Simulation summary

* Hf3YN4 in No. 194: PET-OMAD-S (machine-learned potential) ΔH_f -1.9 eV per atom
* Ge3Pb5 in No. 42: LDA (remark: doubtful: it includes the strain energy of another functional's geometry) ΔH_f 0.3 eV per atom
* NbOBr2 in No. 5: MACE-MPA-0+D3(BJ) (machine-learned potential) ΔH_f -1.8 eV per atom
* HgPdZrMg in No. 216: PBEsol ΔH_f -0.5 eV per atom
* PbSrSc4O8 in P-31m: LDA ΔH_f -3.2 eV per atom
* GaNi3 in No. 139: OFR2 ΔH_f -0.3 eV per atom
* InRuZrSc in No. 99: RPA@r2SCAN ΔH_f -0.5 eV per atom
* ScMnGe in P-62m: HSE06 ΔH_f -0.7 eV per atom